Simulation summary

Cs2AuAs (Cmcm) by r2SCAN => reciprocal of the direction-averaged inverse hole effective mass 0.982 mₑ, shear modulus (VRH average) 5.81 GPa, modulus of elasticity (Hill average) 15.71 GPa, Poisson's ratio from the Hill-averaged bulk and shear moduli 0.352, v_L (polycrystal) 2.058 km s⁻¹, v_t (polycrystal) 0.982 km s⁻¹
monoclinic PbLa4GeI4 (C2/m) by r²SCAN+D3(BJ) => reciprocal of the direction-averaged inverse hole effective mass 0.500 mₑ, enthalpy of mixing ΔH_mix from the R-3m end members La2PbI2 and La2GeI2 7.638 meV atom⁻¹
CuAlTe2 (Pm) by rVV10 => reciprocal of the direction-averaged inverse hole effective mass 0.296 mₑ, shear modulus (VRH average) 12.72 GPa, modulus of elasticity (Hill average) 32.76 GPa, Poisson's ratio from the Hill-averaged bulk and shear moduli 0.288
triclinic Sn3GeRuP4 (P1) by r2SCAN => reciprocal of the direction-averaged inverse hole effective mass 1.240 mₑ, enthalpy of mixing ΔH_mix from the P1 end members Ge4RuP4 and Sn4RuP4 27.18 meV atom⁻¹
PtS2 (R-3m), sheet, 1 layer by LDA (remark: doubtful) => reciprocal of the direction-averaged inverse hole effective mass 0.754 mₑ
monoclinic ThK4O4 (C2/m) by r2SCAN (remark: doubtful) => reciprocal of the direction-averaged inverse hole effective mass 3.227 mₑ
rhombohedral Mg2AlSbO6 (R3) by HSE06 => reciprocal of the direction-averaged inverse hole effective mass 1.846 mₑ
monoclinic Zr2HfS3Se3 (Cm) by rev-vdW-DF2 => reciprocal of the direction-averaged inverse hole effective mass 0.266 mₑ, enthalpy of mixing ΔH_mix from the Cm end members HfSSe and ZrSSe -0.494 meV atom⁻¹
orthorhombic TiInF5 (Imm2) by PBEsol (remark: doubtful) => reciprocal of the direction-averaged inverse hole effective mass 0.871 mₑ
Si2S3 (R-3) by rev-vdW-DF2 => reciprocal of the direction-averaged inverse hole effective mass 0.678 mₑ
Cs2SrMnBr6 (P-3m1) by SOGGA (remark: doubtful) => reciprocal of the direction-averaged inverse hole effective mass 2.932 mₑ
monoclinic SrBa3S2H4 (Cm) by r2SCAN => reciprocal of the direction-averaged inverse hole effective mass 0.701 mₑ, shear modulus (VRH average) 21.96 GPa, modulus of elasticity (Hill average) 55.02 GPa, enthalpy of mixing ΔH_mix from the P-3m1 end members Ba2SH2 and Sr2SH2 9.795 meV atom⁻¹, Poisson's ratio from the Hill-averaged bulk and shear moduli 0.253, v_L (polycrystal) 4.168 km s⁻¹
monoclinic Hg3PbSn2Ca3O6Cl6 (Cm) by WC => reciprocal of the direction-averaged inverse hole effective mass 1.255 mₑ
K4NiPdTe4 (C2/m) by r2SCAN => reciprocal of the direction-averaged inverse hole effective mass 2.247 mₑ, shear modulus (VRH average) 10.54 GPa, modulus of elasticity (Hill average) 27.78 GPa, enthalpy of mixing ΔH_mix from the Immm end members K2PdTe2 and K2NiTe2 -0.944 meV atom⁻¹, Poisson's ratio from the Hill-averaged bulk and shear moduli 0.318, v_L (polycrystal) 3.028 km s⁻¹
rhombohedral In2S2Se (R-3m), 2D form, 1 layer thick by rVV10 => reciprocal of the direction-averaged inverse hole effective mass 0.849 mₑ
orthorhombic HgTl2Se2 (Pbam) by r²SCAN+rVV10 => reciprocal of the direction-averaged inverse hole effective mass 1.034 mₑ
triclinic Ga2Rb2Se3S (P1) by PBEsol => reciprocal of the direction-averaged inverse hole effective mass 1.199 mₑ, shear modulus (VRH average) 7.28 GPa, modulus of elasticity (Hill average) 18.80 GPa, max. Γ phonon freq. (computed cell) 361.3 cm⁻¹, Poisson's ratio from the Hill-averaged bulk and shear moduli 0.291, v_L (polycrystal) 2.497 km s⁻¹
monoclinic ordered GaTe0.5S0.5 (C2/m), 2D form, 2-layer stack by LDA (VWN) => reciprocal of the direction-averaged inverse hole effective mass 2.235 mₑ
cubic CaRa2SeO6 (Fm-3m) by MS0 (remark: doubtful) => reciprocal of the direction-averaged inverse hole effective mass 2.349 mₑ
monoclinic Sn2CaRb2Se4 (C2/m) by r2SCAN (remark: doubtful) => reciprocal of the direction-averaged inverse hole effective mass 0.594 mₑ
monoclinic AlGaB2P4 (Cm) by optB88-vdW => reciprocal of the direction-averaged inverse hole effective mass 0.296 mₑ
tetragonal AuRbS2 (P4/mbm) by PBEsol (remark: doubtful) => reciprocal of the direction-averaged inverse hole effective mass 7.174 mₑ
tetragonal TlCdZnAgS4 (I-4) by SOGGA => reciprocal of the direction-averaged inverse hole effective mass 0.146 mₑ, max. Γ phonon freq. (computed cell) 305.2 cm⁻¹
tetragonal SnZn2MgSe4 (I-42m) by HSE06 => reciprocal of the direction-averaged inverse hole effective mass 0.683 mₑ